First-principles data

| Crystal | Symmetry | Case | Method | Remark | Result |
|---|---|---|---|---|---|
| Co3NiCu4 | Fmm2 | - | r2SCAN meta-GGA | - | theoretical density 9.088 g/cm3; mean nearest-neighbour (NN) spacing 2.419 Å; lattice constant a 4.899 Å; lattice parameter b 8.219 Å; unit-cell parameter c 8.889 Å; average distance between Ni and its 12 nearest neighbours 2.513 Å |
| Ca₂Ge₃O₈ | C2/m, No. 12 | - | HISS | - | CBM effective mass 0.40 mₑ |
| Bi₆Se₂S₄Te₃ | Cm, No. 8 | - | DFT-LDA | doubtful: it includes the strain energy of another functional's geometry | enthalpy of mixing ΔH_mix from the R-3m end members Bi₂Se₂Te and Bi₂S₂Te 0.509 meV atom⁻¹ |
| AuZr₂C | Cmcm, No. 63 | (001) surface plane, 4.7 Å slab | r2SCAN meta-GGA | - | density of states N(E) averaged over approximately E_F ± 0.2 eV 0.651 states/eV per atom |
| Mo₂W₄C₃ | Cm, No. 8 | neutral molybdenum-on-tungsten antisite defect (MoW) (site 3 of 3), 27-atom simulation cell, with respect to the elemental phases | MS-PBEl | doubtful: it includes the strain energy of another functional's geometry | formation energy -0.19 eV |
| Mg3In2Ga | Cmmm | (010) surface, 6.8 Å film | HSEsol | doubtful | work function φ 3.97 eV |
| Co3PdNi4 | R3m | - | SOGGA | - | density of states N(E) averaged over approximately E_F ± 0.4 eV 1.258 states/eV per atom; near-E_F spin polarization -63.90 %; maximum local spin moment 1.773 μ_B |
| YFBr₂ | Immm, No. 71 | 2D sheet, 3 layers thick | vdW-DF2 | - | VBM depth below vacuum 7.68 eV |
| wurtzite MgTe | - | lithium at the magnesium position (LiMg), x_Li = 25% | WC | doubtful | total magnetization of the cell 0.436 μ_B; maximum local spin moment 0.198 μ_B |
| SnPbMgS₃ | P3m1, No. 156 | germanium at the tin position (GeSn), 1 out of 4 | DFT-LDA | - | computed largest energy gap near the Fermi level 0.208 eV; computed highest occupied to lowest unoccupied eigenvalue gap 0.208 eV |
| GeSeTe | P2₁/m, No. 11 | 2D sheet, 1L nanosheet | r2SCAN meta-GGA | - | electron affinity χ 4.41 eV |
| MgZnSi2P4 | I-4 | Sn substituting for P, 1 in 16 | r2SCAN+D3(BJ) | - | total magnetization of the cell 1 μ_B; maximum local spin moment 0.198 μ_B |